{"compound": "La2IrAs", "space_group": "No. 225", "method": "r2SCAN+rVV10", "volumetric mass density [g/cm3]": 9.31, "E_coh [eV/atom]": 5.72, "D(E_F) [per eV per atom]": 0.009}